First-principles data

Q: What does optB88-vdW//r2SCAN+rVV10 give for RuO4 adsorbed on a full inhibitor layer of butyltrihydroxysilane (bound by Si(nBu)(OH)3 + H* → SiC4H11O2* + H2O; 2.8 per nm²) on amorphous SiO2 with 4.1 OH per nm² (1.45 nm² cell) (remark: not checked against measurements; one patch of a glass that a learned potential made; the slab has a lower form)?
A: The molecular adsorption energy (negative if bound) is -0.51 eV.